DFT results

DFT-r2SCAN run on Zr2Ag2GeSiAs2 (P-4m2) finished: principal EFG component Vzz at the Zr site = 3.04 ×10²¹ V/m², Zr quadrupolar asymmetry parameter ηQ = 0.20, size of the Zr NMR quadrupolar coupling CQ = 12.9 MHz, highest-frequency Zr NQR line = 3.85 MHz, principal EFG component Vzz at the Ge site = -13.8 ×10²¹ V/m², Ge quadrupolar asymmetry parameter ηQ = 0.00